DFT results

[rev-vdW-DF2//r2SCAN+rVV10] hydroxylated α-cristobalite SiO2(101) with 4.9 single silanols per nm², reaction O-H* + AlEt3 → O-AlEt2* + C2H6 (first ligand exchange), lateral cell area of 1.63 nm² (remark: r2SCAN+rVV10 missed its lab check on barriers): surface reaction barrier from the adsorbed reactant, E_act = 0.51 eV, transition-state energy relative to the separated reactants = -0.64 eV, reverse activation barrier measured from the adsorbed final state = 1.69 eV